a Σ19(331) grain boundary in Ir with Si for its tight atom; PET-MAD (a learned potential); E<sub>seg</sub> per defect -0.652 eV; volume expansion per unit boundary area 0.836 Å
Σ5(210) CSL boundary of Cu (cell enlarged 2-fold) hosting S in interstitial cavity 1; PET-MAD (a learned potential); E<sub>seg</sub> per defect -0.799 eV; grain boundary energy per unit area 0.524 J/m2; volume expansion per unit boundary area 0.784 Å
oxygen on Ru(0001) at +10% strain; r2SCAN; E<sub>ads</sub>(O) at 1/4 ML -3.35 eV; perpendicular O vibrational frequency at 1/4 ML 364 cm-1
O/Nb(110) after exposure to 2 L of O<sub>2</sub> at 600 K; the mean of r2SCAN and BEEF-vdW; differential adsorption energy ΔE<sub>diff</sub> of the last O adatoms -4.75 eV; average O adsorption energy -4.82 eV
Ru (20-21) grain boundary with C at interstitial site 2 and substitutional S at the tight site; PET-MAD (a learned potential); E<sub>seg</sub> per defect -0.669 eV; volume expansion per unit boundary area 0.844 Å
B migration along the Si⁰-Si¹⁺-O path at the Si(001)/SiO<sub>2</sub> interface (model A, entry 27: Si-Si bond length 2.35 Å, Si-O-Si bond angle 141°) in the +1 charge state; PET-MAD (a learned potential); E<sub>f</sub> (relative to the atom in c-Si and the same-charge host) 2.85 eV; migration barrier 1.12 eV
O hopping along Si²⁺-NH(for O)-Si⁴⁺ at a Si(001)/SiO2 interface, model B (across 22: Si-O-Si 151°) at +1.5% strain; HSE06 hybrid DFT; defect formation energy E<sub>form</sub>, taking the atom in crystalline silicon as the reference 2.37 eV; migration barrier 1.67 eV
In_Si at the a-Ti<sub>0.50</sub>Si<sub>0.50</sub>/Si contact (plane 4, site 4, 4 Si neighbours, sample 3); HSE06 + SOC; dopant segregation energy referenced to the bulk -1.08 eV; electron Schottky barrier shift Δφ<sub>Bn</sub> 0.695 eV